Relaxed structures from a DFT study of interstitial F next to interstitial F in InGaZnO4 (P2/m)

They can include metastable forms and reference structures, such as a clean host or a free molecule. Learned potentials proposed many of the starting structures, and made any amorphous part.

A periodic cell (F2Ga24In24O96Zn24, charge -2), relaxed in HSE06:
170
Lattice="-6.6269 -7.6318 8.5523 -6.6422 7.5823 -8.6074 -3.3892 -9.5682 -8.6349" pbc="T T T"
O -9.97 -1.887 -14.907
Ga -8.382 -2.869 -14.691
O -13.288 -5.828 -12.855
O -6.92 -5.89 -12.793
O -9.986 -0.068 -12.761
O -10.016 -5.815 -12.65
O -11.629 -2.956 -12.683
O -8.382 -2.925 -12.749
O -8.32 2.811 -12.609
In -11.684 -4.872 -11.695
In -10.003 -1.998 -11.669
In -6.69 -1.953 -11.664
In -8.383 -4.852 -11.632
In -8.34 0.899 -11.6
O -6.671 -3.913 -10.751
O -11.727 -6.8 -10.696
O -8.367 -1.039 -10.638
O -8.388 -6.784 -10.532
O -10.024 -3.916 -10.541
Zn -5.03 -6.652 -8.847
Zn -13.333 -3.984 -8.753
Zn -6.663 -3.874 -8.77
Ga -13.483 -9.512 -8.744
Ga -6.631 -9.514 -8.65
Zn -11.675 -6.792 -8.716
Ga -11.655 -1.213 -8.655
Zn -8.332 -1.007 -8.66
Ga -8.371 -6.772 -8.606
Ga -10 -3.958 -8.606
Ga -5.023 -0.991 -8.589
Ga -6.662 1.865 -8.571
Ga -8.246 4.762 -8.608
O -13.456 -7.669 -8.477
O -6.694 -7.646 -8.44
O -8.37 -4.879 -8.443
O -10.021 -2.088 -8.392
O -6.672 3.753 -8.424
O -9.974 -7.688 -8.305
O -11.618 -4.85 -8.319
O -4.978 -4.778 -8.304
O -6.618 -1.949 -8.307
O -8.277 0.939 -8.298
O -15.045 -6.752 -6.477
O -8.381 -6.756 -6.471
O -5.039 -1.021 -6.457
O -6.692 1.856 -6.45
O -13.449 -9.571 -6.409
O -6.678 -9.555 -6.432
O -9.943 -9.541 -6.355
O -10.025 -3.966 -6.45
O -3.404 -3.884 -6.378
O -11.699 -1.144 -6.383
O -8.253 -0.976 -6.362
O -9.912 1.9 -6.392
O -8.262 4.737 -6.404
O -11.617 -6.728 -6.349
O -4.951 -6.646 -6.279
O -13.258 -3.921 -6.332
O -6.605 -3.834 -6.33
O -5.004 4.839 -6.27
Zn -11.706 -10.522 -6.202
Ga -8.298 -10.489 -6.219
Ga -9.989 -7.68 -6.163
Ga -8.303 0.923 -6.191
Zn -5.009 -10.495 -6.059
Zn -6.653 -7.641 -6.071
Ga -3.359 -7.612 -6.106
Ga -11.64 -4.859 -6.135
Ga -4.99 -4.782 -6.104
Zn -9.97 -2.005 -6.097
Ga -6.637 -1.953 -6.146
Zn -4.977 0.927 -6.068
Zn -13.355 -7.67 -6.046
Zn -8.299 -4.832 -6.043
Zn -3.351 -1.968 -6.029
Zn -6.629 3.779 -5.99
O -8.341 -10.498 -4.25
O -9.923 -13.409 -4.247
O -9.985 -7.637 -4.207
O -11.632 -4.831 -4.192
O -13.297 -2.015 -4.204
O -6.651 -1.956 -4.213
O -11.611 0.909 -4.19
O -8.302 0.915 -4.24
O -11.653 -10.397 -4.147
O -6.651 -7.676 -4.096
O -13.3 -7.635 -4.06
O -8.284 -4.803 -4.051
O -5.012 -4.791 -4.149
O -9.945 -1.959 -4.121
O -4.991 0.904 -4.076
O -3.342 -1.93 -4.038
In -11.715 -12.455 -3.506
In -8.353 -12.437 -3.223
In -11.636 -1 -3.177
In -8.312 -0.965 -3.151
In -10.001 -9.584 -3.135
In -6.682 -9.599 -3.139
In -8.321 -6.738 -3.064
In -4.995 -6.737 -3.084
In -13.288 -3.875 -3.064
In -9.971 -3.856 -3.088
In -5.007 -0.984 -3.053
In -9.978 1.868 -3.149
In -3.342 1.868 -3.065
In -11.631 -6.72 -3.049
In -6.65 -3.873 -3.024
In -3.35 -3.832 -3.001
In -6.647 1.847 -3.029
O -11.69 -14.309 -2.265
O -8.377 -14.338 -2.055
O -10.02 -11.516 -2.101
O -6.728 -11.525 -2.126
O -8.352 -8.679 -2.112
O -11.629 -2.893 -2.1
O -5.018 -8.697 -1.975
O -11.64 -8.617 -1.968
O -6.623 -5.901 -1.998
O -13.287 -5.766 -1.957
O -9.989 -5.751 -2.041
O -3.379 -5.763 -2.023
O -5.036 -2.869 -2.047
O -8.32 -2.799 -2.029
O -6.689 -0.069 -2.046
O -10.017 -0.01 -2.046
O -3.284 0.004 -1.96
O -1.653 -2.831 -1.94
F -7.912 -4.632 -0.324
Ga -10.043 -11.518 -0.193
Ga -8.408 -14.31 -0.118
Zn -8.339 -8.79 -0.14
Zn -11.647 -2.819 -0.107
Ga -8.355 -2.733 -0.133
Ga -6.651 -6.024 -0.037
Zn -9.866 -5.675 -0.046
Zn -3.432 -5.683 -0.033
F -5.362 -4.674 0.005
Zn -4.951 -2.732 -0.036
Zn -6.673 -0.151 -0.011
O -8.444 -12.455 0.118
O -10.077 -9.676 0.135
O -9.998 -15.213 0.215
O -5.028 -7.008 0.241
O -11.672 -6.739 0.164
O -1.663 -0.94 0.203
O -8.552 -0.841 0.2
O -6.624 -9.66 0.299
O -8.288 -6.941 0.331
O -3.154 -3.704 0.328
O -11.636 -0.886 0.259
O -4.821 -0.779 0.316
O -9.954 -3.597 0.418
O -6.767 -2.545 0.699
O -6.727 -5.731 2.027
O -9.904 -5.696 2.142
O -8.251 -8.655 2.323
Zn -6.642 -3.692 2.338
Ga -8.292 -6.73 2.364
Zn -5.016 -6.721 2.424
Ga -10.02 -3.796 2.437
Ga -3.228 -3.782 2.413
O -4.767 -2.776 2.351
Ga -6.651 -9.622 2.46
Zn -8.353 -12.426 2.562
O -8.472 -2.881 2.751
O -8.322 -6.696 4.306
In -8.301 -8.592 5.435
In -6.639 -5.713 5.395
O -6.663 -7.612 6.43
Zn -6.646 -7.555 8.414

A periodic cell (F2Ga24In24O96Zn24), relaxed in HSE06:
170
Lattice="-6.6269 -7.6318 8.5523 -6.6422 7.5823 -8.6074 -3.3892 -9.5682 -8.6349" pbc="T T T"
O -9.947 -1.921 -14.898
Ga -8.349 -2.901 -14.738
O -13.34 -5.772 -12.829
O -6.717 -5.758 -12.771
O -8.329 -2.928 -12.788
O -10.014 -0.047 -12.775
O -9.993 -5.793 -12.683
O -11.649 -2.928 -12.694
O -8.344 2.792 -12.628
In -11.671 -4.845 -11.706
In -8.353 -4.84 -11.664
In -9.97 -1.998 -11.736
In -6.68 -1.96 -11.632
In -8.348 0.879 -11.639
O -11.708 -6.767 -10.705
O -6.711 -3.88 -10.655
O -8.367 -1.039 -10.65
O -8.358 -6.755 -10.564
O -10.006 -3.919 -10.573
Ga -11.683 -1.279 -8.756
Ga -13.391 -9.588 -8.685
Zn -11.672 -6.79 -8.719
Zn -5.041 -6.712 -8.701
Zn -13.337 -4.024 -8.729
Zn -6.677 -3.871 -8.677
Zn -8.355 -1.044 -8.667
Zn -9.732 2.057 -8.711
Ga -6.718 -9.588 -8.635
Ga -8.355 -6.775 -8.627
Ga -9.998 -3.987 -8.634
Ga -5.013 -1.006 -8.581
Ga -6.668 1.859 -8.581
Ga -8.258 4.799 -8.619
O -13.412 -7.722 -8.472
O -6.74 -7.716 -8.425
O -8.372 -4.903 -8.418
O -10.032 -2.136 -8.396
O -6.705 3.749 -8.403
O -9.961 -7.67 -8.32
O -11.612 -4.868 -8.312
O -4.971 -4.784 -8.288
O -6.617 -1.935 -8.287
O -8.255 0.908 -8.292
O -11.391 -0.322 -7.101
O -13.391 -9.607 -6.488
O -6.738 -9.598 -6.451
O -15.032 -6.796 -6.484
O -10.019 -4.004 -6.452
O -9.961 -9.563 -6.364
O -8.374 -6.795 -6.449
O -3.397 -3.871 -6.427
O -8.239 -0.968 -6.357
O -5.038 -1.004 -6.442
O -6.703 1.853 -6.44
O -8.282 4.764 -6.407
O -11.599 -6.75 -6.34
O -4.965 -6.675 -6.329
O -13.278 -3.975 -6.291
O -6.606 -3.825 -6.327
O -9.809 2.016 -6.341
O -4.945 4.798 -6.292
Ga -8.341 -10.516 -6.171
Zn -11.695 -10.502 -6.063
Zn -5.014 -10.472 -6.068
Zn -13.331 -7.694 -6.071
Ga -9.98 -7.691 -6.138
Ga -3.359 -7.639 -6.107
Ga -11.637 -4.876 -6.139
Zn -8.298 -4.87 -6.064
Ga -4.993 -4.795 -6.127
Zn -9.814 -2.11 -6.057
Ga -6.625 -1.938 -6.145
Zn -3.341 -1.929 -6.058
O -11.641 -1.318 -6.097
Ga -8.296 0.921 -6.126
Zn -6.665 -7.674 -6.044
Zn -5.009 0.932 -6.031
Zn -6.63 3.785 -6.028
O -8.349 -10.515 -4.219
O -9.981 -7.681 -4.194
O -11.647 -4.84 -4.201
O -5.004 -4.797 -4.185
O -6.656 -1.924 -4.204
O -8.313 0.906 -4.194
O -10.002 -13.366 -4.139
O -11.634 -10.504 -4.082
O -13.298 -7.677 -4.086
O -8.319 -4.795 -4.095
O -9.915 -1.958 -4.089
O -3.326 -1.916 -4.072
O -11.602 0.961 -4.135
O -6.641 -7.639 -4.044
O -4.978 0.927 -4.049
In -11.635 -1.005 -3.209
In -11.668 -12.437 -3.119
In -8.356 -12.428 -3.122
In -9.984 -9.572 -3.063
In -6.681 -9.578 -3.109
In -11.651 -6.731 -3.093
In -8.331 -6.7 -3.06
In -13.306 -3.885 -3.105
In -9.987 -3.859 -3.09
In -6.678 -3.808 -3.109
In -3.356 -3.825 -3.055
In -8.319 -0.977 -3.063
In -4.991 -0.979 -3.052
In -1.682 -0.963 -3.072
In -9.961 1.877 -3.082
In -6.64 1.868 -3.054
In -3.325 1.886 -3.069
In -5.03 -6.68 -3.031
O -11.695 -14.365 -2.135
O -6.705 -11.488 -2.096
O -8.329 -8.634 -2.059
O -10.022 -5.765 -2.094
O -11.669 -2.892 -2.131
O -5.023 -2.892 -2.062
O -6.671 -0.047 -2.06
O -8.367 -14.335 -2.01
O -9.997 -11.487 -1.986
O -4.915 -8.684 -2.004
O -11.641 -8.622 -1.965
O -13.307 -5.773 -1.97
O -3.38 -5.761 -2.027
O -6.721 -5.624 -1.987
O -8.348 -2.867 -1.976
O -10.004 -0.03 -1.996
O -1.666 -2.85 -1.943
O -3.32 -0.018 -1.941
F -6.278 -7.431 -0.422
Ga -8.383 -14.354 -0.065
Zn -8.253 -8.562 -0.066
Zn -10.081 -5.693 -0.118
Zn -11.648 -2.863 -0.148
Zn -5.016 -2.905 -0.071
Zn -6.638 -0.035 -0.073
Ga -10.007 -11.482 -0.043
Ga -6.852 -5.624 -0.038
Ga -8.403 -2.819 -0.042
O -9.972 -15.265 0.242
O -8.425 -12.493 0.154
O -10.023 -9.605 0.161
O -11.714 -6.755 0.17
O -6.825 -3.736 0.207
O -8.394 -0.959 0.159
O -1.682 -0.924 0.203
O -8.445 -6.582 0.346
F -4.985 -5.523 0.297
O -9.969 -3.773 0.282
O -3.206 -3.628 0.318
O -11.587 -0.944 0.284
O -4.925 -0.937 0.313
O -6.592 -9.739 0.41
O -6.776 -5.698 2.112
O -8.248 -8.565 2.188
O -8.409 -2.846 2.182
O -9.965 -5.665 2.316
O -4.915 -2.825 2.27
Ga -6.74 -9.682 2.431
Ga -8.348 -6.658 2.412
Zn -8.362 -12.472 2.548
Ga -9.974 -3.798 2.473
Zn -6.693 -3.75 2.496
Ga -3.248 -3.706 2.463
Zn -4.978 -6.28 2.562
O -6.712 -9.596 4.366
O -8.313 -6.699 4.36
In -6.646 -5.718 5.488
O -6.638 -7.648 6.448
Zn -6.612 -7.598 8.429

A periodic cell (F2Ga24In24O96Zn24, charge -1, net moment 1 μB), relaxed in HSE06:
170
Lattice="-6.6269 -7.6318 8.5523 -6.6422 7.5823 -8.6074 -3.3892 -9.5682 -8.6349" pbc="T T T"
O -9.948 -1.922 -14.903
Ga -8.351 -2.902 -14.742
O -13.34 -5.773 -12.833
O -6.717 -5.759 -12.775
O -8.329 -2.929 -12.793
O -10.014 -0.047 -12.779
O -9.994 -5.793 -12.686
O -11.65 -2.929 -12.699
O -8.345 2.791 -12.631
In -11.672 -4.845 -11.708
In -8.354 -4.84 -11.666
In -9.971 -1.998 -11.74
In -6.681 -1.96 -11.635
In -8.349 0.879 -11.642
O -11.709 -6.767 -10.706
O -6.713 -3.881 -10.656
O -8.369 -1.04 -10.651
O -8.36 -6.755 -10.566
O -10.008 -3.918 -10.574
Ga -11.684 -1.281 -8.758
Ga -13.392 -9.589 -8.686
Zn -11.674 -6.79 -8.721
Zn -5.044 -6.712 -8.702
Zn -13.338 -4.026 -8.732
Zn -6.678 -3.872 -8.678
Zn -8.357 -1.045 -8.669
Zn -9.732 2.057 -8.714
Ga -6.72 -9.587 -8.637
Ga -8.356 -6.774 -8.629
Ga -9.999 -3.987 -8.636
Ga -5.014 -1.006 -8.582
Ga -6.669 1.858 -8.583
Ga -8.258 4.799 -8.62
O -13.413 -7.723 -8.474
O -6.742 -7.716 -8.426
O -8.374 -4.903 -8.419
O -10.034 -2.136 -8.393
O -6.706 3.748 -8.405
O -9.963 -7.67 -8.322
O -11.614 -4.869 -8.312
O -4.973 -4.783 -8.288
O -6.619 -1.935 -8.288
O -8.257 0.906 -8.293
O -11.395 -0.321 -7.103
O -13.391 -9.609 -6.493
O -6.739 -9.599 -6.455
O -15.032 -6.797 -6.488
O -8.375 -6.795 -6.452
O -10.02 -4.006 -6.454
O -9.963 -9.564 -6.369
O -3.398 -3.871 -6.429
O -8.241 -0.968 -6.36
O -5.039 -1.004 -6.444
O -6.705 1.853 -6.442
O -8.282 4.763 -6.412
O -11.601 -6.752 -6.343
O -4.967 -6.676 -6.333
O -13.278 -3.977 -6.293
O -6.607 -3.825 -6.33
O -9.81 2.015 -6.346
O -4.946 4.797 -6.297
Ga -8.343 -10.517 -6.174
Zn -11.696 -10.502 -6.065
Zn -5.015 -10.472 -6.072
Zn -13.332 -7.696 -6.074
Ga -9.981 -7.693 -6.141
Ga -3.361 -7.64 -6.111
Ga -11.638 -4.878 -6.142
Zn -8.298 -4.871 -6.067
Ga -4.995 -4.796 -6.129
Zn -9.815 -2.112 -6.06
Ga -6.627 -1.939 -6.148
Zn -3.341 -1.929 -6.061
O -11.643 -1.318 -6.1
Ga -8.298 0.921 -6.128
Zn -6.666 -7.674 -6.047
Zn -5.01 0.931 -6.034
Zn -6.631 3.785 -6.03
O -8.35 -10.516 -4.223
O -9.982 -7.682 -4.198
O -11.648 -4.841 -4.204
O -5.005 -4.797 -4.187
O -6.657 -1.924 -4.206
O -8.315 0.906 -4.198
O -10.003 -13.367 -4.143
O -11.635 -10.505 -4.086
O -13.3 -7.678 -4.089
O -8.32 -4.795 -4.098
O -9.916 -1.959 -4.092
O -3.326 -1.916 -4.075
O -4.979 0.926 -4.053
O -11.603 0.959 -4.138
O -6.642 -7.639 -4.048
In -11.636 -1.006 -3.211
In -11.669 -12.437 -3.121
In -8.357 -12.428 -3.124
In -9.986 -9.573 -3.065
In -6.683 -9.578 -3.112
In -11.652 -6.732 -3.096
In -8.332 -6.7 -3.062
In -13.307 -3.886 -3.107
In -9.988 -3.86 -3.092
In -6.679 -3.808 -3.111
In -3.357 -3.825 -3.057
In -8.32 -0.978 -3.065
In -4.993 -0.979 -3.055
In -1.683 -0.964 -3.074
In -9.962 1.876 -3.084
In -6.642 1.868 -3.056
In -3.326 1.885 -3.072
In -5.031 -6.681 -3.033
O -11.697 -14.366 -2.136
O -6.707 -11.489 -2.098
O -8.331 -8.635 -2.059
O -10.024 -5.766 -2.095
O -11.67 -2.893 -2.133
O -5.025 -2.892 -2.063
O -6.673 -0.047 -2.061
O -8.369 -14.336 -2.012
O -9.999 -11.488 -1.986
O -4.916 -8.684 -2.006
O -11.643 -8.623 -1.966
O -13.309 -5.774 -1.972
O -3.381 -5.761 -2.028
O -6.724 -5.624 -1.987
O -8.35 -2.868 -1.978
O -10.006 -0.031 -1.998
O -1.667 -2.85 -1.945
O -3.322 -0.019 -1.942
F -6.283 -7.433 -0.422
Ga -8.384 -14.355 -0.067
Zn -8.255 -8.564 -0.067
Zn -10.084 -5.694 -0.12
Zn -11.65 -2.864 -0.15
Zn -5.017 -2.904 -0.073
Zn -6.639 -0.035 -0.075
Ga -10.008 -11.482 -0.045
Ga -6.855 -5.624 -0.04
Ga -8.404 -2.82 -0.044
O -9.974 -15.266 0.241
O -8.427 -12.493 0.154
O -10.024 -9.605 0.161
O -11.715 -6.756 0.17
O -6.825 -3.737 0.205
O -8.394 -0.96 0.157
O -1.684 -0.924 0.202
O -8.448 -6.583 0.343
F -4.986 -5.526 0.292
O -9.97 -3.774 0.28
O -3.208 -3.628 0.315
O -11.589 -0.945 0.282
O -4.927 -0.937 0.311
O -6.593 -9.741 0.409
O -6.778 -5.698 2.105
O -8.248 -8.565 2.184
O -8.411 -2.847 2.177
O -9.966 -5.665 2.312
O -4.916 -2.827 2.265
Ga -6.742 -9.684 2.428
Ga -8.35 -6.659 2.409
Zn -8.363 -12.473 2.546
Ga -9.975 -3.799 2.47
Zn -6.695 -3.75 2.494
Ga -3.249 -3.706 2.46
Zn -4.98 -6.278 2.561
O -6.712 -9.597 4.363
O -8.313 -6.7 4.357
In -6.647 -5.719 5.487
O -6.64 -7.649 6.447
Zn -6.613 -7.598 8.428

A periodic cell (F2Ga24In24O96Zn24), relaxed in HSE06:
170
Lattice="-6.6269 -7.6318 8.5523 -6.6422 7.5823 -8.6074 -3.3892 -9.5682 -8.6349" pbc="T T T"
O -9.926 -1.932 -14.908
Ga -8.333 -2.91 -14.699
O -13.334 -5.824 -12.856
O -8.335 -2.938 -12.76
O -9.975 -0.076 -12.762
O -9.962 -5.809 -12.66
O -6.725 -5.791 -12.744
O -11.625 -2.936 -12.686
O -8.282 2.807 -12.649
In -11.664 -4.871 -11.74
In -9.984 -2.004 -11.676
In -8.346 -4.85 -11.63
In -6.679 -1.974 -11.625
In -8.303 0.887 -11.647
O -11.705 -6.78 -10.71
O -10.004 -3.924 -10.554
O -6.69 -3.897 -10.649
O -8.36 -1.037 -10.643
O -8.348 -6.771 -10.537
Ga -13.38 -9.574 -8.672
Ga -15 -6.775 -8.676
Zn -11.653 -6.782 -8.729
Zn -5.035 -6.748 -8.703
Zn -13.309 -4.01 -8.749
Zn -6.672 -3.894 -8.671
Ga -11.638 -1.324 -8.674
Zn -8.329 -1.029 -8.665
Zn -9.792 1.992 -8.712
Ga -6.683 -9.585 -8.616
Ga -8.346 -6.785 -8.595
Ga -9.969 -3.99 -8.621
Ga -5.028 -1.027 -8.583
Ga -6.687 1.863 -8.588
Ga -8.183 4.8 -8.643
O -13.391 -7.716 -8.454
O -6.726 -7.723 -8.417
O -8.364 -4.911 -8.408
O -9.992 -2.133 -8.394
O -6.655 3.747 -8.389
O -9.958 -7.677 -8.312
O -11.59 -4.856 -8.299
O -4.988 -4.837 -8.271
O -6.624 -1.96 -8.275
O -8.246 0.908 -8.289
O -13.385 -9.61 -6.473
O -15.009 -6.783 -6.468
O -11.693 -1.06 -6.521
O -6.717 -9.594 -6.426
O -8.366 -6.787 -6.448
O -10.002 -3.954 -6.417
O -3.377 -3.912 -6.438
O -5.027 -1.025 -6.441
O -6.698 1.851 -6.42
O -9.946 -9.567 -6.348
O -11.581 -6.738 -6.331
O -4.954 -6.706 -6.289
O -13.22 -3.89 -6.339
O -6.599 -3.846 -6.305
O -8.248 -0.976 -6.348
O -9.88 1.881 -6.344
O -8.273 4.72 -6.329
O -4.915 4.79 -6.286
Ga -8.319 -10.531 -6.174
Ga -11.612 -4.858 -6.151
Ga -6.632 -1.954 -6.152
Zn -11.683 -10.526 -6.084
Zn -5.001 -10.506 -6.063
Zn -13.311 -7.692 -6.069
Ga -9.966 -7.692 -6.11
Ga -3.332 -7.647 -6.105
Ga -4.977 -4.82 -6.125
Zn -9.971 -1.988 -6.105
Ga -8.286 0.908 -6.132
Zn -6.668 -7.675 -5.989
Zn -8.299 -4.863 -6.011
Zn -3.339 -1.983 -6.041
Zn -5.008 0.913 -6.021
Zn -6.607 3.777 -6.006
O -9.987 -13.423 -4.179
O -8.339 -10.561 -4.237
O -9.956 -7.681 -4.173
O -11.623 -4.846 -4.212
O -4.941 -4.789 -4.201
O -13.247 -1.979 -4.223
O -6.631 -1.933 -4.206
O -8.288 0.9 -4.195
O -11.647 -10.525 -4.094
O -13.275 -7.691 -4.083
O -9.945 -1.939 -4.129
O -3.301 -1.92 -4.057
O -11.609 0.91 -4.147
O -6.648 -7.628 -3.991
O -8.254 -4.856 -4.022
O -4.956 0.915 -4.036
In -11.66 -12.468 -3.154
In -8.344 -12.466 -3.154
In -9.997 -9.612 -3.121
In -6.672 -9.611 -3.114
In -11.624 -6.746 -3.1
In -4.949 -6.705 -3.06
In -13.255 -3.881 -3.112
In -9.958 -3.866 -3.14
In -6.603 -3.814 -3.129
In -3.307 -3.827 -3.054
In -11.606 -1.006 -3.114
In -8.302 -0.987 -3.112
In -9.952 1.857 -3.122
In -4.964 -0.983 -3.036
In -6.625 1.854 -3.034
In -3.314 1.871 -3.033
In -8.281 -6.726 -2.9
O -11.671 -14.381 -2.135
O -6.697 -11.541 -2.117
O -8.361 -8.754 -2.099
O -10.024 -5.754 -2.08
O -11.614 -2.919 -2.108
O -6.663 -0.069 -2.055
O -8.349 -14.363 -2.014
O -9.998 -11.55 -2.011
O -5.012 -8.704 -1.967
O -11.633 -8.639 -1.965
O -13.276 -5.768 -1.976
O -3.308 -5.737 -2.047
O -6.394 -5.587 -1.955
O -8.34 -2.869 -2.02
O -4.973 -2.882 -2.044
O -1.598 -2.836 -1.959
O -9.968 -0.031 -1.989
O -3.281 -0.03 -1.925
O -7.843 -6.693 -0.517
Ga -10.027 -11.572 -0.068
Zn -8.362 -8.895 -0.138
Zn -10.206 -5.661 -0.131
Ga -6.614 -5.41 -0.058
Zn -11.615 -2.864 -0.123
Zn -4.919 -2.852 -0.053
Ga -8.437 -2.785 -0.107
Zn -6.628 -0.038 -0.069
F -4.703 -7.121 0.048
O -8.397 -12.497 0.145
O -10.104 -9.72 0.16
O -11.767 -6.781 0.182
O -6.852 -3.593 0.213
O -8.395 -0.953 0.185
O -1.654 -0.936 0.242
O -9.949 -15.256 0.261
O -6.634 -9.667 0.284
O -9.937 -3.794 0.294
O -3.079 -3.641 0.32
O -11.562 -0.949 0.273
O -4.899 -0.907 0.326
O -8.88 -7.009 0.419
F -4.95 -4.957 0.524
O -6.795 -5.844 1.939
O -4.887 -2.839 2.246
O -8.23 -8.642 2.287
O -9.938 -5.688 2.317
O -8.391 -2.881 2.257
Ga -3.247 -3.793 2.42
Zn -8.304 -12.438 2.53
Ga -6.621 -9.591 2.461
Ga -8.358 -6.746 2.459
Zn -4.996 -6.681 2.493
Ga -9.949 -3.819 2.509
Zn -6.661 -3.805 2.462
O -8.286 -6.704 4.372
In -8.27 -8.602 5.468
In -6.618 -5.739 5.498
O -6.633 -7.648 6.489
Zn -6.593 -7.596 8.473

A periodic cell (F2Ga24In24O96Zn24, charge -1, net moment 1 μB), relaxed in HSE06:
170
Lattice="-6.6269 -7.6318 8.5523 -6.6422 7.5823 -8.6074 -3.3892 -9.5682 -8.6349" pbc="T T T"
O -9.973 -1.899 -14.91
Ga -8.376 -2.871 -14.706
O -13.305 -5.818 -12.85
O -6.757 -5.801 -12.829
O -8.373 -2.914 -12.759
O -9.993 -0.066 -12.766
O -9.994 -5.805 -12.672
O -11.637 -2.948 -12.69
O -8.332 2.81 -12.619
In -11.672 -4.864 -11.704
In -8.358 -4.838 -11.682
In -10.005 -1.994 -11.67
In -6.693 -1.952 -11.669
In -8.343 0.899 -11.609
O -11.718 -6.788 -10.711
O -6.696 -3.893 -10.705
O -8.354 -6.754 -10.57
O -10.012 -3.915 -10.559
O -8.368 -1.034 -10.646
Ga -13.48 -9.512 -8.753
Zn -5.042 -6.684 -8.769
Ga -6.671 -9.538 -8.65
Zn -11.679 -6.774 -8.727
Zn -13.331 -3.971 -8.745
Zn -6.681 -3.865 -8.721
Ga -11.655 -1.198 -8.653
Zn -8.333 -1.008 -8.668
Ga -8.368 -6.757 -8.631
Ga -10.002 -3.949 -8.623
Ga -5.026 -0.994 -8.593
Ga -6.663 1.86 -8.577
Ga -8.241 4.757 -8.616
O -13.448 -7.673 -8.478
O -6.725 -7.672 -8.429
O -8.381 -4.878 -8.434
O -10.023 -2.081 -8.401
O -6.676 3.75 -8.409
O -9.969 -7.668 -8.332
O -11.616 -4.84 -8.325
O -4.994 -4.788 -8.305
O -6.621 -1.937 -8.298
O -8.277 0.936 -8.297
O -6.714 -9.579 -6.456
O -15.046 -6.756 -6.479
O -8.387 -6.753 -6.465
O -10.028 -3.957 -6.45
O -6.688 1.853 -6.456
O -13.436 -9.571 -6.418
O -9.949 -9.533 -6.369
O -11.613 -6.725 -6.362
O -3.411 -3.888 -6.417
O -11.697 -1.139 -6.396
O -8.255 -0.976 -6.353
O -5.041 -1.019 -6.446
O -9.91 1.895 -6.384
O -8.266 4.733 -6.397
O -4.962 -6.657 -6.295
O -13.26 -3.916 -6.336
O -6.61 -3.83 -6.333
Zn -11.704 -10.479 -6.163
Ga -8.324 -10.506 -6.195
Ga -9.988 -7.668 -6.159
Ga -8.297 0.919 -6.19
O -4.969 4.834 -6.246
Zn -5.022 -10.496 -6.064
Zn -13.351 -7.664 -6.055
Zn -6.671 -7.656 -6.075
Ga -3.36 -7.621 -6.108
Ga -11.639 -4.853 -6.146
Ga -5.002 -4.789 -6.1
Zn -9.968 -2.004 -6.099
Ga -6.639 -1.947 -6.139
Zn -4.978 0.926 -6.075
Zn -8.309 -4.829 -6.046
Zn -3.357 -1.966 -6.023
Zn -6.616 3.781 -6.018
O -9.97 -13.385 -4.194
O -8.357 -10.525 -4.245
O -9.994 -7.655 -4.209
O -11.636 -4.837 -4.202
O -5.012 -4.787 -4.153
O -13.304 -2.007 -4.213
O -6.648 -1.955 -4.202
O -11.617 0.921 -4.182
O -8.299 0.922 -4.24
O -11.655 -10.482 -4.138
O -6.654 -7.68 -4.1
O -13.296 -7.643 -4.069
O -8.284 -4.801 -4.053
O -9.944 -1.956 -4.122
O -4.973 0.926 -4.082
O -3.351 -1.94 -4.032
In -11.674 -12.443 -3.25
In -8.35 -12.441 -3.171
In -11.64 -1 -3.186
In -8.314 -0.961 -3.151
In -10.007 -9.587 -3.13
In -6.683 -9.599 -3.131
In -11.636 -6.721 -3.055
In -8.323 -6.738 -3.075
In -5 -6.737 -3.083
In -13.294 -3.877 -3.09
In -9.976 -3.857 -3.101
In -5.007 -0.978 -3.052
In -9.974 1.869 -3.148
In -6.639 1.861 -3.05
In -3.325 1.884 -3.088
In -6.655 -3.868 -3.025
In -3.357 -3.835 -2.994
O -11.689 -14.348 -2.197
O -6.72 -11.52 -2.12
O -8.356 -8.681 -2.118
O -9.988 -5.759 -2.058
O -11.641 -2.894 -2.123
O -6.686 -0.051 -2.062
O -10.023 -0.008 -2.05
O -8.379 -14.34 -2.043
O -10.018 -11.51 -2.043
O -5.021 -8.69 -1.975
O -11.644 -8.631 -1.981
O -6.625 -5.885 -1.992
O -13.292 -5.764 -1.964
O -3.386 -5.761 -2.024
O -5.051 -2.868 -2.015
O -8.324 -2.797 -2.019
O -3.302 0.002 -1.958
O -1.654 -2.836 -1.943
F -7.909 -4.605 -0.287
Ga -8.405 -14.315 -0.099
Ga -10.041 -11.515 -0.105
Zn -8.342 -8.781 -0.146
Zn -9.879 -5.697 -0.067
Zn -11.681 -2.814 -0.145
Ga -8.445 -2.74 -0.133
Ga -6.657 -6.016 -0.041
Zn -3.424 -5.704 -0.035
Zn -4.859 -2.755 -0.017
Zn -6.692 -0.081 -0.045
O -8.432 -12.459 0.126
O -10.077 -9.661 0.144
F -5.405 -4.622 0.08
O -9.989 -15.23 0.232
O -5.029 -6.983 0.23
O -11.672 -6.745 0.153
O -1.686 -0.949 0.204
O -8.54 -0.848 0.16
O -6.627 -9.645 0.299
O -8.288 -6.931 0.331
O -3.134 -3.733 0.322
O -11.631 -0.894 0.27
O -4.878 -0.833 0.3
O -10.023 -3.645 0.363
O -6.839 -2.568 0.786
O -6.721 -5.757 2.051
O -9.897 -5.696 2.152
O -8.259 -8.653 2.327
O -4.779 -2.804 2.303
Ga -8.297 -6.739 2.372
Zn -5.004 -6.734 2.432
Ga -9.994 -3.804 2.394
Zn -6.568 -3.797 2.439
Ga -3.216 -3.796 2.432
O -8.376 -2.876 2.398
Ga -6.654 -9.616 2.453
Zn -8.351 -12.428 2.557
O -8.319 -6.694 4.32
In -8.308 -8.596 5.444
In -6.639 -5.726 5.426
O -6.665 -7.627 6.443
Zn -6.655 -7.569 8.426
